Calculated properties

a-GaZnO (Ga:Zn = 1:1), O atom (bonded to 1 Ga and 3 Zn; 3.31 Å from the defect) at interstitial H (charge -1; as H on metal; nearest metals Ga at 1.5 Å, Zn at 2.8 Å, Zn at 2.9 Å, Ga at 3.1 Å and Ga at 3.2 Å)
functional: r²SCAN
remark: not checked against measurements; a learned potential made the glass; usually not the lowest form at this charge; without the cell's charged background, about 0.2 eV higher per unit of positive charge; with the core hole its sign may differ
ΔE$_{B}$(O 1s, initial state) with respect to the pristine-film O average: 0.15 eV
initial-state O 1s core-level binding energy shift relative to the same atom in the defect-free structure: -0.05 eV

α-cristobalite SiO$_{2}$(101) terminated by 4.9 non-geminal single silanol groups per nm², reaction O-Fe(C5H5)* + H2O → O-Fe(OH)* + CpH (co-reactant's ligand exchange; following O-H* + FeCp2 → O-Fe(C5H5)* + CpH; the grafted Fe is bonded to one O and one OH of the surface), surface cell area 1.63 nm²
functional: transition-state theory on r²SCAN+rVV10
remark: this method missed its lab check on barriers; the products lie above the transition state
log10[k(400 °C)/s⁻¹], starting from an intermediate: 7.4

AlN, S on the N site, charge 0, spin 1/2, about Cs symmetry, nucleus: Al with 3 N at 1.88 to 1.89 Å and 1 S at 2.31 Å, with the most spin
functional: HSE06
remark: the isotropic part lacks core polarization
²⁷Al Fermi contact coupling A$_{iso}$: 225 MHz
²⁷Al anisotropic hyperfine constant b (A∥ = a + 2b): 28.6 MHz

cubic C in Fd$\bar{3}$m, Re on a lattice site, charge +1, spin 1, about Td symmetry, nucleus: C with 4 C at 1.52 to 1.55 Å, 3.93 Å from the atom with the most spin, mean of 12 alike
functional: r²SCAN on HSE06 geometries
remark: in a test radical the isotropic part was over 25% off the all-electron value
isotropic ¹³C hyperfine coupling constant: 1.66 MHz
axial component b of the carbon-13 hyperfine tensor (A∥ = a + 2b): 0.54 MHz

H-covered Si(111), neutral N atom on Si's site, 1.15 nm² cell
functional: r²SCAN+rVV10
remark: this method missed its lab check; includes a rearrangement of the surface
surface segregation energy relative to the eighth atomic layer (negative when favoured): -0.77 eV
layer-8-to-layer-2 segregation energy, negative if favored: -0.67 eV
energy change on moving the substituent from the eighth atomic layer to the third (negative if favourable): -0.21 eV
E$_{seg}$, L8 → L4 (negative if favorable): -0.15 eV

tetragonal Ru$_{2}$Al$_{3}$ in I4/mmm, freestanding nanowire (growth direction [110], diameter 1.09 nm), wire stoichiometry Al$_{18}$Ru$_{12}$, 30 atoms in the 1D unit cell
functional: PBEsol on rescaled r²SCAN geometries
remark: this method missed its lab check on elements' work functions
work function Φ: 4.17 eV

the gas-phase silylation ScBr3 + SiHCl3 → Sc(SiCl3)Br2 + HBr
functional: collision-limit rate theory on CCSD(T)//ωB97X-D3(BJ)
remark: not checked against measurements; no saddle was found, and the real rate may be far lower; an atom bridges the metal and another atom in the product
common logarithm of an upper bound on the second-order rate coefficient in cm³ molecule⁻¹ s⁻¹ at 100 °C in the infinite-pressure limit: -30.7
common logarithm of an upper bound on the second-order rate coefficient in cm³ molecule⁻¹ s⁻¹ at 200 °C in the infinite-pressure limit: -26.3
common logarithm of an upper bound on the second-order rate coefficient in cm³ molecule⁻¹ s⁻¹ at 300 °C in the infinite-pressure limit: -23.5
common logarithm of an upper bound on the second-order rate coefficient in cm³ molecule⁻¹ s⁻¹ at 400 °C in the infinite-pressure limit: -21.5

Y/P co-substituted Pca2₁ HfO$_{2}$ (Y on 6.25% of cation sites, P on 6.25% of cation sites), stress-free, single Hf$_{28}$Y$_{2}$P$_{2}$O$_{64}$ special quasirandom structure, collective polarization reversal through the Pbcm intermediate with oxygen crossing the cation planes
functional: LDA
remark: not checked against measurements
energy of the polarization-reversed state with respect to the starting state, for a fixed dopant arrangement: -1.0 meV per formula unit
spontaneous polarisation along c, taken as half the switched charge: 79.6 μC/cm²

SiBr$_{2}$CH$_{3}$ on the Sc/Si-terminated ScSi(010) surface (c < a < b setting)
functional: rev-vdW-DF2
remark: some starts fell apart, so it may be short-lived
q$_{Bader}$(ads): -1.02 e
ΔWF on adsorption, 1.16 nm² per adsorbate: 0.99 eV
maximum harmonic vibrational wavenumber of the adsorbate: 3010 cm-1

GaAs, Ga-on-As antisite neighboring Zn on the Ga site, charge 0, spin 1/2, about Cs symmetry, nucleus: Ga with 3 As at 2.42 to 2.47 Å and 1 Ga at 2.50 Å, 2.5 Å from the atom with the most spin, mean of 2 alike
functional: DD-PBE0 on HSE06 geometries
remark: probably depends on the cell's size; the isotropic part lacks core polarization
A$_{iso}$(⁶⁹Ga): 157 MHz
⁶⁹Ga anisotropic hyperfine parameter b (A∥ = a + 2b): 35.4 MHz

interstitially incorporated Ni in amorphous LaAlO$_{3}$, 0 charge state, average over supercells
functional: DD-PBE0 on r²SCAN geometries
remark: not checked against measurements; a learned potential made the glass
overall barrier to travel 10 Å from the most stable position: 2.07 eV

bond cleavage in adsorbed CH$_{2}$OH yielding CHOH* + H* on the Mo/Si termination of tetragonal MoSi$_{2}$(110)
functional: r²SCAN+rVV10//rev-vdW-DF2
remark: not checked against measurements
Δ$_{r}$E for separately adsorbed species: 0.15 eV